Crystal  System  Functional  Remark  Activation barrier from the separately adsorbed reactants [eV]
the reaction AlH(CH3)2Cl* + NiCl* → Al(CH3)2Cl* + NiHCl* on Al-terminated NiAl(100)  -  optB88-vdW//rev-vdW-DF2  the same calculation in rev-vdW-DF2 missed its lab check; a bond is so stretched that an adsorbate may be little more than its pieces; further bonds break past the saddle  0.72
Ti(CH3)* + H* → Ti* + CH4* over the Si/Ti-terminated Ti5Si3 (0001) surface  -  optB88-vdW//rev-vdW-DF2  the same calculation in rev-vdW-DF2 missed its lab check; the program warned about an electronic state; the saddle is only one stage's, and another may be higher; DFT didn't follow the whole path  1.68
surface reaction CHCCCHCHO* + O* ⟶ CHCCCHCO* + OH* on the Rh(100) slab  -  optB88-vdW//rev-vdW-DF2  the same calculation in rev-vdW-DF2 missed its lab check  1.28
WCl5(a) + Si(CH3)3(a) → WCl4(a) + SiCl(CH3)3(a) on a W(110) surface  -  r2SCAN+rVV10//rev-vdW-DF2  the same calculation in rev-vdW-DF2 missed its lab check; only an estimate, as no saddle converged  2.83
NH3_ads + F_ads → NH2_ads + HF_ads on mixed Al/Cu-terminated θ-CuAl2(101)  -  r2SCAN+rVV10//rev-vdW-DF2  the same calculation in rev-vdW-DF2 missed its lab check; a lower minimum lies just before the saddle  1.47
Al-to-Ta transfer of CH3CH(CH2)CH3 on Al-terminated Al3Ta(110) (Al(CH3CH(CH2)CH3)3Br* + TaBr4* → Al(CH3CH(CH2)CH3)2Br* + Ta(CH3CH(CH2)CH3)Br4*)  -  optB88-vdW//rev-vdW-DF2  the same calculation in rev-vdW-DF2 missed its lab check; a much lower path may exist  1.72
reaction ZrCp2Cl* + AlH3Cl* → ZrHCp2Cl* + AlH2Cl* on Al-terminated D023-ZrAl3(110)  -  RPBE//rev-vdW-DF2  the path may rise further; the barrier may be far too high, as the path may not begin at the reactant's lowest pose; only an estimate, as no saddle converged; further bonds break past the saddle  1.01
conversion of Si3H8* and F* to SiH3SiH2SiH2* and HF* on the Si-terminated (210) facet of HfSi (unit cell with b < c < a)  -  optB88-vdW//rev-vdW-DF2  the same calculation in rev-vdW-DF2 missed its lab check; an adsorbate has partly split; the barrier may be too low, as DFT didn't follow the whole path  1.89
reaction MoCp2Cl2* + BH2* → MoCp2Cl* + BH2Cl* on Mo(110)  -  rev-vdW-DF2  this method missed its lab check; further bonds break past the saddle  1.00
reaction Ru(dmpd)2* + O* → Ru(CH3C(CH2)CHC(CH2)CH2)(dmpd)* + OH* on Ru(10-15) precovered with 5.9 O per nm²  1.69 nm² cell, dmpd: 2,4-dimethylpentadienyl  RPBE//rev-vdW-DF2  the layer rearranges into a higher form than its reference, and a lower one may exist; the search may have missed a lower arrangement of the layer  1.12
reaction Ni(iPr-amd)2* + H* → Ni(iPr-amd)* + HiPr-amd* on Ni/Si-terminated NiSi(111)  HiPr-amd: N,N'-diisopropylacetamidine, iPr-amd: N,N'-diisopropylacetamidinate  r2SCAN+rVV10//rev-vdW-DF2  the same calculation in rev-vdW-DF2 missed its lab check; the surface itself rearranges  1.28
surface step AlH3* + NiCl2* → AlH3Cl* + NiCl* on the aluminum-terminated (10-11) face of Ni2Al3  -  RPBE//rev-vdW-DF2  -  0.59